Computed values

Crystal; Symmetry; System; Method; True shear stress τ at γ = 1.4% [GPa]; True shear stress τ at γ = 3.5% [GPa]; True shear stress τ at γ = 7% [GPa]; True shear stress τ at γ = 10.5% [GPa]; True shear stress τ at γ = 14% [GPa]; True shear stress τ at γ = 17.5% [GPa]
Ti₂AlC; No. 194; MAX phase, relaxed shear along [1̄21̄0] on (101̄0); RPBE; 1.62; 4.04; 7.95; 11.6; 14.7; 17.0